{"compound": "amorphous InGaZnO_x (In/Ga/Zn molar ratio 10/1/1)", "system": "In atom (bonded to 5 O; to 6 O without the defect; 3.99 Å from the defect) at an O vacancy (charge +2; the missing O was bonded to 4 In; nearest metals In at 2.3 Å, In at 2.5 Å, In at 2.5 Å, In at 3.1 Å and In at 3.6 Å)", "method": "r²SCAN", "remark": "such values missed their lab check, which had only other elements; a learned potential made the glass", "¹¹⁵In nuclear quadrupole coupling constant (C_Q) [MHz]": 312, "EFG tensor asymmetry": 0.38}
{"compound": "amorphous ternary oxide containing indium and gallium in a mole ratio of 2 to 1", "system": "In atom (bonded to 5 O; 3.21 Å from the defect) at interstitial H (charge -1; as a hydroxyl; nearest metals Ga at 2.4 Å, In at 2.7 Å, In at 2.8 Å, Ga at 2.8 Å and In at 3.0 Å)", "method": "r²SCAN", "remark": "such values missed their lab check, which had only other elements; a learned potential made the glass; it may ionize in a larger cell; metals trap two of the electrons, and in HSE06 such forms are almost never as stable as charge +1; the sign means little, as η is near 1", "¹¹⁵In nuclear quadrupole coupling constant (C_Q) [MHz]": -116, "EFG tensor asymmetry": 0.92}
{"compound": "amorphous InGaZnO_x (In/Ga/Zn molar ratio 3/2/1)", "system": "In atom (bonded to 5 O at 2.08 to 2.43 Å), defect-free, melt-quenched sample 4", "method": "r2SCAN with semicore states", "remark": "such values missed their lab check, which had only other elements; a learned potential made the glass", "¹¹⁵In nuclear quadrupole coupling constant (C_Q) [MHz]": -293}
{"compound": "amorphous ternary oxide containing indium and gallium in a mole ratio of 1 to 1", "system": "In atom (bonded to 6 O; 3.98 Å from the defect) at an O vacancy holding two H (charge +2; as one H on metal and a hydroxyl; the missing O was bonded to 3 Ga; nearest metals Ga at 1.9 Å, Ga at 2.0 Å, Ga at 2.4 Å, In at 3.3 Å and Ga at 3.3 Å)", "method": "LAK on r2SCAN geometries", "remark": "such values missed their lab check, which had only other elements; a learned potential made the glass", "¹¹⁵In nuclear quadrupole coupling constant (C_Q) [MHz]": 115}
{"compound": "amorphous InGaZnO_x (In/Ga/Zn molar ratio 2/1/3)", "system": "In atom (bonded to 5 O; to 6 O without the defect; 2.30 Å from the defect) at an O vacancy (charge 0; the missing O was bonded to 2 In and 2 Zn; nearest metals In at 1.6 Å, Zn at 1.8 Å, In at 2.3 Å, Zn at 2.5 Å and Zn at 3.4 Å)", "method": "HSE06 on r2SCAN geometries", "remark": "such values missed their lab check, which had only other elements; a learned potential made the glass; the sign means little, as η is near 1", "¹¹⁵In nuclear quadrupole coupling constant (C_Q) [MHz]": 183}
{"compound": "amorphous ternary oxide containing indium and zinc in a mole ratio of 1 to 2", "system": "In atom (bonded to 6 O at 2.07 to 2.47 Å), defect-free, melt-quenched sample 3", "method": "LAK on r2SCAN geometries", "remark": "such values missed their lab check, which had only other elements; a learned potential made the glass", "¹¹⁵In nuclear quadrupole coupling constant (C_Q) [MHz]": 342}
{"compound": "amorphous ternary oxide containing indium and zinc in a mole ratio of 5 to 1", "system": "In atom (bonded to 5 O at 2.07 to 2.24 Å), defect-free, melt-quenched sample 4", "method": "LAK on r2SCAN geometries", "remark": "such values missed their lab check, which had only other elements; a learned potential made the glass", "¹¹⁵In nuclear quadrupole coupling constant (C_Q) [MHz]": -207}
{"compound": "amorphous In-Ga oxide (In:Ga = 1:2)", "system": "In atom (bonded to 5 O; to 6 O without the defect; 3.47 Å from the defect) at interstitial H (charge -1; as a hydroxyl; nearest metals Ga at 2.3 Å, Ga at 2.5 Å, Ga at 2.5 Å, Ga at 2.6 Å and In at 3.0 Å)", "method": "r²SCAN", "remark": "such values missed their lab check, which had only other elements; a learned potential made the glass; metals trap two of the electrons, and in HSE06 such forms are almost never as stable as charge +1; includes a lasting rearrangement of the glass", "¹¹⁵In nuclear quadrupole coupling constant (C_Q) [MHz]": -120, "EFG tensor asymmetry": 0.63}